First-principles data

At the rev-vdW-DF2 level, the band of the Si-O stretch of O bonded to Ga and Si (mixed with the Ga-O stretch of O bonded to Ga and Si; one mode per cell) at the reacting site before the step O-SiH2(NHtBu)* + H2O → O-SiH2(OH)* + tBuNH2 (earlier: SiH2(NHtBu)2 binds at O-H and loses NHtBu as tBuNH2) on a-InGaZnO4 terminated by OH at an areal density of 6.9 nm⁻² (simulation cell of 1.2 nm²) (remark: such values missed their lab check in r2SCAN+rVV10; one small patch, and a learned potential made the glass) shows a harmonic vibrational wavenumber ν̃ of 939 1/cm.

According to HSE06 ΔSCF on r2SCAN geometries, substitutional Nb on the Zr site adjacent to substitutional Ga on the Zr site in monoclinic zirconium oxide (charge 0, atom: Nb with 7 O at 1.93 to 2.33 Å, part of the defect) (remark: such values missed their lab check, which had only other elements) has a Nb 3d core-level shift with respect to Nb_Zr in the +1 charge state of -0.41 eV.

At the DFT (r2SCAN) level, substitutional Ir on the Ti site in Ti2AlC (P63/mmc, #194) (remark: not checked against measurements) shows a solution energy of Ir relative to bulk Ir and bulk Ti of 1.26 eV.

According to r2SCAN+rVV10//rev-vdW-DF2, the reaction SiCl3F* → SiCl2F* + Cl* on Si/Ti-terminated C54-TiSi2(131) (axes a < b < c) (remark: not checked against measurements) has an energy change of the surface reaction, each species adsorbed on its own of -2.32 eV.